| Crystal | Space group | Case | Functional | Remark | Result |
|---|---|---|---|---|---|
| indium gallium aluminum oxide (In2GaAlO6) | P-6m2, no. 187 | - | GGA-PBE | doubtful: it includes the strain energy of another functional's geometry | formation energy per atom -1.94 eV per atom |
| C15 NaPt2 | Fd-3m | at 2.5 GPa | GGA-PBEsol | - | near-Fermi-level density of states (DOS, window half-width ≈ 0.2 eV) 0.375 states/eV per atom |
| yttrium trichloride | P6_3/m, no. 176 | under 3 GPa | rSCAN | - | calculated bandgap 4.69 eV |
| cobalt nickel silicide (Co3NiSi8) | R-3m, no. 166 | - | GFN1-xTB (tight binding) | - | atomic volume 13.9 Å³ per atom |
| LaYCuO4 | Aem2 | -2.4% biaxial strain in the (010) plane | MACE-MPA-0 (machine-learned potential) | - | atomic volume 13.0 Å³ per atom |
| rubidium lithium magnesium fluoride (RbLiMgF4) | P4/mmm, no. 123 | - | SevenNet-0 (machine-learned potential) | - | atomic volume 15.9 Å³ per atom |
| AlB2N2P | Cm | - | LDA | - | atomic volume 12.9 Å³ per atom |
| Sr2FeO2Br2 | I4/mmm | - | LDA | doubtful: it includes the strain energy of another functional's geometry | formation energy per atom -2.45 eV per atom |
| W2MoS3Se3 | Cm | - | mBJ | - | calculated bandgap 1.03 eV |
| LiBeAs | P4/nmm | +1% uniaxial strain along [100] | GGA-PBE | - | average electron effective mass 0.31 m_0 |
| tin(II) oxide | - | 2D sheet | GGA-PBE | - | EA 2.29 eV |
| delta-Ni3Sb | - | - | GGA-PBE | - | near-Fermi-level density of states (DOS, window half-width ≈ 0.2 eV) 0.775 states/eV per atom |